First-principles data

1. ZrCoGe in Pnma, (010)-oriented surface, 7.8 Å thick film: HSEsol computed band gap 0.00 eV
2. TaV2Ru in F-43m, (110) surface, 4.3 Å film: DFT-HSE06 computed band gap 0.00 eV